1. AgMo3 (space group Cmmm): HSE06 hybrid DFT density of states within about 0.2 eV of the Fermi level 0.502 states/eV per atom, mean Fermi velocity 6.948 10⁵ m/s
2. Sn3PtS5Te3 (space group Cm), Bi substituting for Sn (site 1 of 3), 1 in 6: PET-OMAD-S (machine-learned potential) (remark: doubtful: it includes the strain energy of another functional's geometry) substitution energy 0.7 eV